DFT results

Within harmonic transition-state theory on r2SCAN+rVV10//rev-vdW-DF2, the reaction Ir(MeCp)(chd)* → Ir(chd)* + (MeCp)* on Ir(111) precovered with 7.4 O per nm² (1.61 nm² cell, chd: 1,3-cyclohexadiene) (remark: the same calculation in rev-vdW-DF2 missed its lab check on clean surfaces' barriers; the path may rise further; any barrier to entering the layer is left out; only an estimate, as no saddle converged; may be too fast, as any rise to the separated fragments isn't counted) is found to have a log10 of the reactive sticking probability at 300 °C, assuming no blocking by the layer of -1.9.
the dissociation step *Ru(CO)5 → *Ru(CO)4 + *CO on O/Ru(0001) with 10.1 O atoms per nm² already on the surface (periodic surface cell of 1.59 square nanometres) was studied in harmonic transition-state theory on optB88-vdW//rev-vdW-DF2 (remark: the same calculation in rev-vdW-DF2 missed its lab check on clean surfaces' barriers; may be too fast, as any rise to the separated fragments isn't counted), where its log10 of the reactive sticking probability at 300 °C, assuming no blocking by the layer equals 0.0.
Within harmonic transition-state theory on RPBE//rev-vdW-DF2, the dissociation of adsorbed N2H4 into adsorbed NH2NH and H on Rh(211) with 1.7 preadsorbed Cp ligands per nm² (periodic surface cell of 1.78 square nanometres) (remark: the search may have missed a lower arrangement of the layer; any barrier to entering the layer is left out) is found to have a log10 of the reactive sticking probability at 300 °C, assuming no blocking by the layer of -4.4.
Mo(N(CH3)2)4* → Mo(CH3NCH2)(N(CH3)2)3* + H* over Mo(110) at 5.7 preadsorbed CH3 per nm² (periodic surface cell of 1.75 square nanometres) was studied in harmonic transition-state theory on RPBE//rev-vdW-DF2 (remark: any barrier to entering the layer is left out; may be too fast, as any rise to the separated fragments isn't counted), where its log10 of the reactive sticking probability at 300 °C, assuming no blocking by the layer equals -44.4.